{"formula": "Cl-terminated Si(111) (one Cl per surface Si atom)", "case": "one impact of a neutral 25 eV Ar atom, vertical incidence, aimed 0.1 Å from the highest Si, line passing 0.10 Å from an Cl at z = +2.1 Å and 0.10 Å from an Si at z = 0 (z up from the top), slab 0 K, depth below the host's top atom, negative above", "xc": "r²SCAN molecular dynamics", "remark": "one trajectory, not a mean", "projectile–nearest-atom separation at 68.8 fs [angstrom]": 3.77, "projectile–nearest-atom separation at 97.2 fs [angstrom]": 3.81, "projectile–nearest-atom separation at 128.1 fs [angstrom]": 3.98}
{"formula": "F-bearing amorphous Al2O3, rearranged", "case": "one impact of a neutral 50 eV Ar atom, vertical incidence, aimed 0.1 Å from the highest Al, line passing 0.84 Å from an F at z = +1.3 Å and 0.10 Å from an Al at z = 0 (z up from the top), slab 0 K, depth below the host's top atom, negative above", "xc": "r²SCAN molecular dynamics", "remark": "one trajectory, not a mean; a learned potential made the glass", "projectile–nearest-atom separation at 0.8 fs [angstrom]": 3.23, "projectile–nearest-atom separation at 5 fs [angstrom]": 2.61, "projectile–nearest-atom separation at 9.2 fs [angstrom]": 2.02, "projectile–nearest-atom separation at 13.4 fs [angstrom]": 1.56, "projectile–nearest-atom separation at 19 fs [angstrom]": 1.62, "projectile–nearest-atom separation at 25.6 fs [angstrom]": 1.54}
{"formula": "W(110) without adsorbates", "case": "one impact of a neutral 50 eV Ar atom, approach at 75° from perpendicular, extrapolated incoming path passing two first-layer W atoms at 1.79 and 1.24 Å, target temperature 0 K, depth increasing inward from the highest host atom", "xc": "r²SCAN molecular dynamics", "remark": "one trajectory, not a mean", "projectile–nearest-atom separation at 0.8 fs [angstrom]": 4.35, "projectile–nearest-atom separation at 5 fs [angstrom]": 4.25, "projectile–nearest-atom separation at 9.2 fs [angstrom]": 4.25, "projectile–nearest-atom separation at 13.4 fs [angstrom]": 3.96, "projectile–nearest-atom separation at 17.6 fs [angstrom]": 3.66, "projectile–nearest-atom separation at 21.8 fs [angstrom]": 3.46}
{"formula": "rearranged form of bare β-Si3N4(0001)", "case": "one impact of a neutral 25 eV H atom, incident along the normal, aimed at a point 0.1 Å from the highest Si atom, on a line that passes 0.10 Å from Si 0.6 Å below the top and 1.66 Å from N at the top, slab at 0 K, depths below the host's highest atom, negative above it", "xc": "r²SCAN molecular dynamics", "remark": "the pseudopotentials make the closest collision's repulsion too low; one trajectory, not a mean", "projectile–nearest-atom separation at 5.7 fs [angstrom]": 1.52, "projectile–nearest-atom separation at 6.6 fs [angstrom]": 2.15, "projectile–nearest-atom separation at 7.6 fs [angstrom]": 2.57, "projectile–nearest-atom separation at 8.6 fs [angstrom]": 3.06}
{"formula": "Mo(110) without adsorbates", "case": "one impact of a neutral 25 eV He atom, normal incidence, aimed 0.1 Å from the topmost Mo atom, impact parameters 0.10 Å to top-layer Mo and 1.47 Å to Mo lying 2.1 Å below the top, slab temperature 0 K, depth measured from the topmost host atom (negative above it)", "xc": "r²SCAN molecular dynamics", "remark": "one trajectory, not a mean", "projectile–nearest-atom separation at 0.4 fs [angstrom]": 3.42, "projectile–nearest-atom separation at 2.2 fs [angstrom]": 2.77, "projectile–nearest-atom separation at 4.1 fs [angstrom]": 2.12, "projectile–nearest-atom separation at 6 fs [angstrom]": 1.48, "projectile–nearest-atom separation at 8.5 fs [angstrom]": 0.96, "projectile–nearest-atom separation at 9.6 fs [angstrom]": 1.15}
{"formula": "fluorinated monoclinic HfO2(-111), with 18.3 F per nm², after adding 3.1 HF per nm²", "case": "one impact of a neutral 25 eV Ar atom, normal incidence, impact parameter 1.60 Å to F (2.5 Å below the top) and 0.76 Å to another F (3.6 Å below the top), slab at 0 K, depths below the host's highest atom, negative above it", "xc": "r²SCAN molecular dynamics", "remark": "one trajectory, not a mean", "projectile–nearest-atom separation at 364.4 fs [angstrom]": 3.93}